Calculated properties

Cu2ZrIn0.25Al0.75 [Fm-3m], random alloy by DFT-r2SCAN → mean nearest neighbour distances (Cu–In) 2.77 Å, mean nearest neighbour distances (Cu–Al) 2.69 Å
Ba3SnTeS4 [Cmcm], Sb on Sn's site by r²SCAN+rVV10 with HSE06 band edges (remark: further charges may be stable) → emission width at 300 K (hole capture at charge -1) 0.48 eV
Zn2Ti3O8 [P4332, No. 212], titanium on the zinc site (Ti_Zn) by DFT-HSE06 (remark: further charges may be stable) → transition level above valence band (+2/+1) 3.87 eV, transition level below conduction band (+2/+1) 0.54 eV
rutile SnO2 [P42/mnm], vacancy of Sn next to interstitial H by DFT-HSE06 (remark: the host may rearrange around v_Sn–H_i(0); v_Sn–H_i can rearrange into a lower defect; v_Sn(0) can rearrange into a lower defect; the host may rearrange around v_Sn(0); v_Sn can rearrange into a lower defect) → binding energy (positive if they attract) (Fermi level at mid-gap) 1.81 eV, binding energy (positive if they attract) (between neutral defects) 3.23 eV
alpha-quartz GeO2 [P3121], vacancy of Ge next to interstitial H by DFT-r2SCAN (remark: v_Ge–H_i can rearrange into a lower defect; v_Ge can rearrange into a lower defect) → binding energy (positive if they attract) (v_Ge(-1) + H_i(+1) → v_Ge–H_i(0)) 2.86 eV, binding energy (positive if they attract) (v_Ge(-2) + H_i(+1) → v_Ge–H_i(-1)) 3.15 eV
Ca2Mg2GeSi [P4mm, No. 99], aluminum-for-magnesium substitution (Al_Mg), in the growth environment that most promotes this defect by r²SCAN with HSE06 band edges → formation energy with Fermi level at valence band top (charge +1) -0.11 eV, formation energy with Fermi level at valence band top (charge 0) 0.38 eV
Ga4SiO8 [C2/m, No. 12], magnesium-for-gallium substitution (Mg_Ga), 4i site at (0.24, 0, 0.64) by r²SCAN with HSE06 band edges (remark: further charges may be stable) → emission width at 300 K (electron capture at charge 0) 0.72 eV
PtP2O6(010) [Pmna, No. 53], outermost layer half a layer of Pt, subsurface 2 O, from the bulk band edges by DFT-r2SCAN → electron affinity 5.04 eV
Ca3Fe3SbSi2O14(10-10) [P321, No. 150], outermost layer O, subsurface Ca, from the bulk band edges by DFT-HSE06 → ionization potential 8.47 eV
Cu2BeSiS4 [I-42m, No. 121], aluminum-for-silicon substitution (Al_Si) by r²SCAN with HSE06 band edges → transition level above valence band (0/-1) 0.02 eV, transition level below conduction band (0/-1) 2.69 eV
γ-copper molybdate(010) [P-1, No. 2], outermost layer O, subsurface O, Cu, MoO and O by DFT-r2SCAN → empty surface states below conduction bottom 0.11 eV, tensile surface stress averaged over directions 0.3 N/m
C10H8MnN6O4S2 [P-1, No. 2] by r²SCAN+rVV10 → computed layer band gap 1.01 eV, computed layer least direct gap 1.05 eV
bulk 2H-tungsten disulfide, interstitial sodium diffusion, charge state +1 by DFT-r2SCAN (remark: r2SCAN's barrier changed by -0.16 eV from the smaller supercell to the larger, so it may not be converged in the cell's size) → migration barrier (within the (0 0 1) plane) 1.27 eV
C8H10K2N2Zn(11-1) [C2/c, No. 15], outermost layer H, subsurface half a layer of H, H and C by r²SCAN+rVV10 → tensile surface stress averaged over directions 0.0 N/m
ordered Ga0.25Al0.75N [Cm, No. 8], iron-for-gallium substitution (Fe_Ga) by r²SCAN with HSE06 band edges → zero phonon line (hole capture at charge -1) 3.63 eV, relaxation energy (hole capture at charge -1) 0.60 eV, mean phonon energy (hole capture at charge -1) 83 meV, lower bound on the Huang Rhys factor (hole capture at charge -1) 7.3, classical barrier to nonradiative capture (hole capture at charge -1) 3.82 eV, emission peak if radiative (hole capture at charge -1) 3.03 eV
ordered Mg0.25Cd0.75Se [P-43m, No. 215], fluorine-for-selenium substitution (F_Se), in the growth environment that most promotes this defect by r²SCAN+rVV10 with HSE06 band edges (remark: further charges may be stable) → formation energy with Fermi level at valence band top (charge +1) 0.53 eV, formation energy with Fermi level at valence band top (charge -1) 4.11 eV